BaLaPd2 [No. 123]
functional: r²SCAN+SOC
density of states within about 0.2 eV of the Fermi energy: 0.528 states/eV per atom
Fermi-surface average of vF: 4.867 10⁵ m/s

CaAl2TiO6 [No. 148]
functional: r²SCAN
atomic volume: 11.7 Å³/atom

aluminium arsenate (AlAsO4) [No. 13]
functional: AM05
orientationally averaged effective hole mass (harmonic average): 1.808 m₀

AuCuHgSnS4 [I-4]
functional: rSCAN
theoretical electronic band gap: 0.00 eV